Calculated properties

| Crystal | Space group | Theory | Magnetization [T] | Spin polarization P at the Fermi energy [%] |
|---|---|---|---|---|
| V₄Mn₅Fe | P4/mmm | r²SCAN | 0.62 | -38 |
| Yb₅Ru₁₉P₁₂ | P-62m | r²SCAN | 0.062 | -42 |
| TiV4S8 | P63/mmc | r²SCAN | 0.014 | 54 |
| MnNi₉Si₂ | P4/mmm | r²SCAN | 0.62 | -50 |